Simulation summary

r2SCAN+rVV10 gives the ligand transfer F* + SOCl2 → Cl* + SOFCl, which hands Cl to a top Li atom (originally bonded to 5 F) on (100) LiF surface (1.18 nm² surface cell) (remark: not checked against measurements) a reactant adsorption energy before reaction (negative means binding) of -0.44 eV, a reaction energy from the separated reactants to the separated products of 0.24 eV, a reaction energy with products still adsorbed, relative to the separated reactants of -0.23 eV and an energy to desorb the gaseous product of 0.47 eV.

r2SCAN+rVV10 predicts that a bilayer of α-In2Se3-type Ga2Te3 (fourfold side down) in AbBcA BcCaB stacking (sites lettered from the bottom, anions in capitals) (remark: not checked against measurements; rough, as the gap is nearly or fully closed; a layer's own planes slip at some shifts, so it may keep its form only by symmetry) has a change in electrostatic potential from the bottom vacuum to the top vacuum of -1256.7 mV and a bottom-to-top interlayer electron transfer Δn of -11.58 ×10¹² cm⁻².

r2SCAN + transition-state theory with a kT/h prefactor predicts that a non-defective Hf-O bond near the HfSiO<sub>4</sub>-on-Si(001) interface (1.4 Å into the amorphous HfSiO4 from interface 1, the upper (001) face of Si against HfSiO4, total charge 0, reaction: Hf-O + H2 → Hf-H + H-O) (remark: one path at one site in one model; not checked against measurements) has a log10 of the ZPE-corrected forward rate constant in s⁻¹ at 125 °C of -20.9, a log10 of the ZPE-corrected forward rate constant in s⁻¹ at 400 °C of -6.9, a log10 k_−1 (k_−1 in s⁻¹, reverse step, ZPE-corrected) at 125 °C of 10.2 and a log10 k_−1 (k_−1 in s⁻¹, reverse step, ZPE-corrected) at 400 °C of 11.6.

rev-vdW-DF2 predicts that Br abstraction from adsorbed Al(N(CH<sub>3</sub>)<sub>2</sub>)2Br, yielding Al(N(CH<sub>3</sub>)<sub>2</sub>)2* + Br*, on the Al-terminated (110) surface of D023 ZrAl<sub>3</sub> has a d<sub>TS</sub>(Al-Br), breaking bond of 3.00 Å, a magnitude of the imaginary vibrational wavenumber at the saddle point, slab kept rigid of 47 1/cm, a net charge on the adsorbate at the saddle point (Bader partitioning) of -1.37 e and a zero-point vibrational energy correction to the forward reaction barrier of -0.03 eV.

LAK on r2SCAN geometries gives an O atom (bonded to 3 Ga; to 4 Ga without the defect; 1.72 Å from the defect) at an O vacancy holding one H (charge +1; as H on metal; the missing O was bonded to 3 Ga; nearest metals Ga at 1.8 Å, Ga at 2.1 Å, Ga at 2.4 Å, Ga at 3.2 Å and Ga at 3.5 Å) in amorphous Ga2O3 (remark: such values missed their lab check; a learned potential made the glass) a C_Q (e²qQ/h) of ¹⁷O of 5.30 MHz.

rev-vdW-DF2 with HSE06 band edges predicts that a Re<sub>Al</sub> center in scandium aluminum nitride ScAl<sub>7</sub>N<sub>8</sub> in Cm (chemically ordered alloy, 2a site, 4 N neighbors, mean bond length 1.91 Å, elemental reservoirs) (remark: not checked against measurements) has a defect formation energy with E<sub>F</sub> halfway between the VBM and CBM of 5.95 eV and an energetically most favorable charge state, Fermi level halfway between VBM and CBM of 1 e.

r²SCAN gives an O atom (bonded to 1 In and 2 Ga; to 3 Ga without the defect; 2.58 Å from the defect) at an O vacancy (charge +2; the missing O was bonded to 1 In and 2 Ga; nearest metals Ga at 2.1 Å, Ga at 2.4 Å, In at 2.5 Å, Ga at 3.6 Å and Ga at 3.6 Å) in amorphous In-Ga oxide (In:Ga = 1:5) (remark: such values missed their lab check; a learned potential made the glass; includes a lasting rearrangement of the glass) a C_Q (e²qQ/h) of ¹⁷O of -5.86 MHz and an EFG tensor asymmetry of 0.53.

r2SCAN+rVV10 gives the reaction Si-O + H2 → Si-H + H-O of one molecule with one Si-O bond in densified amorphous SiO2 (at one 1.63 Å bond picked as typical, with the attacked Si bonded to 4 O, and the leaving O to 2 Si at an angle of 131° to the bond, in the product) (remark: the glass is a bond-switching model) a distance of the departing oxygen atom from the attacked silicon atom of 2.92 Å, an internuclear distance r between the target silicon and the molecule's hydrogen atom that attacks it of 1.46 Å, an internuclear distance r between the attacking and transferred H atoms of the molecule of 2.20 Å and a d(O_leaving–H_transferred) of 0.97 Å.

r2SCAN molecular dynamics gives the recoil ejection of O from the surface of (0001) surface of ruthenium, initially bare, with 5.3 oxygen atoms added per square nanometer (topmost O, bonded to 3 Ru atoms of the slab, initial velocity along the outward normal, 0.76 nm² supercell, T = 0 K) (remark: not checked against measurements) an outward kinetic energy of escaped oxygen (estimated, 5.67 eV recoil) of 0.16 eV and an outward kinetic energy of escaped oxygen (estimated, 7.818 eV recoil) of 2.36 eV.

RPBE//rev-vdW-DF2 predicts that the elementary step Al(CH<sub>3</sub>)<sub>3</sub>* ⟶ Al(CH<sub>3</sub>)<sub>2</sub>* + CH<sub>3</sub>* on Al<sub>3</sub>Ta(110) (Al termination) precovered with 3.6 N(CH<sub>3</sub>)<sub>2</sub>/nm² (surface cell area 1.4 nm²) (remark: the saddle has no imaginary mode on a rigid slab; the layer rearranges into a higher form than its reference, and a lower one may exist; the barrier may be too low, as DFT didn't follow the whole path; the saddle is mainly another motion than the bond's breaking) has an apparent activation barrier, referenced to the gas-phase reactant of 1.81 eV.

HSE06 on r2SCAN geometries gives an added Ru atom in a-Y<sub>2</sub>O<sub>3</sub> (q = +3, midgap Fermi level, mean over the most stable site in each supercell) (remark: not checked against measurements; a learned potential made the glass; the glass settled further in some cells) an E<sub>sol</sub> (ref. free Ru atom) of -3.38 eV.

ωB97M(2) with measured sublimation enthalpies and rev-vdW-DF2's formation energy of the solid predicts that the reaction 2 Ni(acac)2(g) + 7 AlI3(g) + 13/2 H2(g) → Ni2Al3(s) + 4 Al(acac)I2(g) + 13 HI(g) (acac: acetylacetonate) (remark: the same calculation in ωB97M-V missed its lab check) has a ΔH(298 K) of reaction of 0.31 eV.

PBEsol on r2SCAN geometries predicts that a Ru<sub>Au</sub> center in AuAl<sub>2</sub> intermetallic in Fm-3m (element-rich limits at μ<sub>i</sub> = μ<sub>i</sub>(pure element) or where a vacancy formation energy reaches zero, other compounds neglected) (remark: not checked against measurements) has a defect formation energy of dissolved Ru, Au-rich chemical potentials, bulk Ru reference of 0.39 eV and a defect formation energy of dissolved Ru, Al-rich chemical potentials, bulk Ru reference of -0.96 eV.

HSE06 predicts that Ba on Hf's site next to Nb on Hf's site in monoclinic HfO2 in P21/c (charge 0, spin 1/2, about C1 symmetry, nucleus: O with 2 Hf at 2.00 to 2.06 Å, 1 O at 2.04 Å and 1 Ba at 2.45 Å, 2.04 Å from the atom with the most spin) (remark: this charge is never the stable one) has a ¹⁷O isotropic hyperfine coupling constant of -66.4 MHz, a ¹⁷O dipolar hyperfine coupling T (A∥ = a<sub>iso</sub> + 2T) of -72.1 MHz, a ¹⁷O quadrupole coupling constant of -6.22 MHz, an asymmetry parameter of the electric-field-gradient (EFG) tensor of 0.37, an atomic spin population (Voronoi partitioning) of 0.425 electrons and a local s-channel spin population (PAW-sphere projection) of 0.011 electrons.

r2SCAN+rVV10 predicts that a metal–ferroelectric–metal stack (P4mm PbZr<sub>0.5</sub>Ti<sub>0.5</sub>O<sub>3</sub> (001) film, CoAl (001) electrodes with Co termination, short-circuited) (17 cation planes thick, ending in (Zr,Ti)O2, ordered alloy, CsCl-type CoAl strained to fit the film, abrupt single-domain model, planes counted from the interface that the polarization points away from) (remark: not checked against measurements) has a Bader charge averaged over the cations in cation plane 7 of 2.46 e, a Bader charge averaged over the cations in cation plane 8 of 1.40 e, a Bader charge averaged over the cations in cation plane 9 of 2.46 e, a Bader charge averaged over the cations in cation plane 10 of 1.40 e, a Bader charge averaged over the cations in cation plane 11 of 2.46 e and a Bader charge averaged over the cations in cation plane 12 of 1.40 e.

HSE06 on r2SCAN geometries predicts that an O atom (bonded to 1 In, 1 Ga and 2 Zn at 1.92 to 2.23 Å) in amorphous InGaZnO<sub>4</sub> cooled from the melt at 3 K/ps (quenched sample no. 6, free of defects) (remark: such values missed their lab check; a learned potential made the glass) has a C_Q (e²qQ/h) of ¹⁷O of 3.16 MHz.

RPBE on rescaled rev-vdW-DF2 geometries gives the Pd_Al defect 4.1 Å beneath the Al/Co-terminated (110) surface of CoAl (remark: the same calculation in rev-vdW-DF2 missed its lab check on pure metals) a substitutional formation energy E<sub>form</sub> (Pd supplied by solid palladium, Al removed to solid aluminum) of 2.03 eV.

DD-r2SCAN predicts that Ag on Zr's site in monoclinic ZrO2 in P21/c (net spin 1 μB at charge -2 and 0 μB at charge -3) (remark: such barriers missed their lab check, and real ones can be far lower) has an electron capture barrier E<sub>b</sub> (classical, CCD, initial charge state q = -2) of 0.63 eV and a Marcus electron-capture barrier, q = -2 of 0.55 eV.

PBEsol on HSE06 geometries gives Ti on Hf's site next to a vacancy of Hf in HfSiO4 in I41/amd (charge -1, spin 1/2, about C1 symmetry, nucleus: Ti with 7 O at 1.81 to 2.15 Å, part of the defect, 4.0 Å from the atom with the most spin) (remark: not checked against measurements; this charge is never the stable one) a ⁴⁷Ti QCC of -50.5 MHz.

DD-PBE0 on HSE06 geometries gives a Sn<sub>C</sub>-Be<sub>C</sub> pair in C in Fd-3m (-1 charge state, S = 1/2, near-C3v symmetry) a total beryllium spin population of 0.22 electrons, a total carbon spin population of 0.58 electrons and a total tin spin population of 0.20 electrons.

r²SCAN gives a Zn atom (bonded to 4 O; to 5 O without the defect; 3.69 Å from the defect) at an O vacancy (charge 0; the missing O was bonded to 1 In and 3 Zn; nearest metals Zn at 1.5 Å, Zn at 1.5 Å, In at 2.1 Å, Zn at 2.5 Å and Zn at 3.0 Å) in amorphous In-Zn-O with In:Zn = 1:3 (remark: such values missed their lab check; a learned potential made the glass; it may ionize in a larger cell) a ⁶⁷Zn NQCC (C_Q) of 28.0 MHz and an EFG tensor asymmetry of 0.69.

binary-encounter-Bethe (BEB) theory on G0W0 levels//ωB97X-D3(BJ) predicts that gaseous B(CF3)3 (name: tris(trifluoromethyl)borane) (remark: not checked against measurements) has an electron-impact total ionization cross section (TICS) at 15 eV of 0.0757 Å², an electron-impact total ionization cross section (TICS) at 20 eV of 1.50 Å², an electron-impact total ionization cross section (TICS) at 30 eV of 6.16 Å², an electron-impact total ionization cross section (TICS) at 50 eV of 11.9 Å², an electron-impact total ionization cross section (TICS) at 70 eV of 14.4 Å² and an electron-impact total ionization cross section (TICS) at 100 eV of 15.8 Å².

HSE06-D3(BJ)//r2SCAN+rVV10 predicts that the etch step (*Si)2(*SiBr)SiBr + H2O(g) → (*Si)2(*SiBr)Si(OH) + HBr(g) (H2O replacing Br) on (100) silicon with a 2×1 dimer reconstruction and every dimer atom singly Br-terminated (1.18 nm² surface cell) (remark: its k-points omit Γ, so the gap may be too wide; the saddle covers only a later part of the step; the saddle may be that of another motion) has a theoretical transition-state bandgap of the thin slab with surface states of 1.95 eV.

HSE06 on r2SCAN geometries gives an O atom (bonded to 1 Ga and 2 Zn at 1.80 to 1.97 Å) in amorphous Ga-Zn-O with Ga:Zn = 2:1 (quenched sample no. 3, free of defects) (remark: such values missed their lab check; a learned potential made the glass) a C_Q (e²qQ/h) of ¹⁷O of 5.89 MHz.